| formula | system | method | remark | enthalpy at 298 K relative to the separated reactants [kJ/mol] |
|---|---|---|---|---|
| product complex of the gas-phase ligand exchange Ti(N(CH3)2)4 + AlI3 → Ti(N(CH3)2)3I + Al(N(CH3)2)I2 | singlet spin state | ωB97M-V//ωB97X-D3(BJ) | not checked against measurements | -222.2 |
| reactant-side complex (gas-phase oxidative addition, Pt(CH₃)₂(CO) + N₂H₄ → Pt(CH₃)₂(NH₂)₂(CO)) | singlet spin state | PBE0-D3(BJ)//ωB97X-D3(BJ) | not checked against measurements | -117.6 |
| reactant complex of the gas-phase ligand exchange Nb((CH3)3CN)(N(CH3)2)3 + Al(CH3)2Cl → Nb((CH3)3CN)(N(CH3)2)2Cl + Al(N(CH3)2)(CH3)2 | singlet spin state | PW6B95-D3(BJ)//ωB97X-D3(BJ) | not checked against measurements | -154.7 |
| reactant complex of the gas-phase insertion ScCp2Cl + SiCl2 → Sc(SiCl3)Cp2 | singlet spin state | PBE0-D3(BJ)//ωB97X-D3(BJ) | not checked against measurements | -120.9 |
| the reactant complex of the gas-phase ligand exchange HfH3I + SiH4 → HfH4 + SiH3I | singlet | ωB97M-V//ωB97X-D3(BJ) | not checked against measurements | -31.5 |
| gas-phase adduct of WBr₅ with CH₃OH preceding protonolysis to W(CH₃O)Br₄ and HBr | in the doublet electronic state | r2SCAN-D4//ωB97X-D3(BJ) | not checked against measurements; strong spin-orbit coupling is left out | -70.2 |
| intermediate of the gas-phase ligand exchange Sc(Me-amd)3 + AlH3 → ScH(Me-amd)2 + AlH2(Me-amd) | singlet, with both the old and the new bonds; Me-amd: N,N'-dimethylacetamidinate | PW6B95-D3(BJ)//ωB97X-D3(BJ) | not checked against measurements | -171.9 |
| product complex of the vapor-phase ligand redistribution Al(CH₃)₂Cl + TiCl₄ → Al(CH₃)Cl₂ + Ti(CH₃)Cl₃ | singlet spin state | PBE0-D3(BJ)//ωB97X-D3(BJ) | not checked against measurements | -68.0 |